## Mg3CdO4 (R-3m)
MACE-MPA-0 (machine-learned potential) results
volume: 10.6 Å³/atom